compound & case & theory & remark & core-level Zn 2p binding-energy shift (relative to its element's mean in the defect-free film) [eV] \\
\hline
amorphous Ga-Zn-O with Ga:Zn = 1:1 & Zn atom (with a share of the trapped electrons; neighbours O at 2.00, 2.08 and 2.24 Å; nearest metal Zn at 2.42 Å; 2.84 Å from the defect) at an O vacancy holding one H (charge -1; as H on metal; the missing O was bonded to 1 Ga and 2 Zn; nearest metals Ga at 1.7 Å, Zn at 2.0 Å, Zn at 2.3 Å, Zn at 2.8 Å and Ga at 3.6 Å) & LAK ΔSCF on r²SCAN geometries & not checked against measurements; a learned potential made the glass; it may ionize in a larger cell; metals trap two of the electrons; without the cell's charged background, about 0.2 eV higher per unit of positive charge & -0.21 \\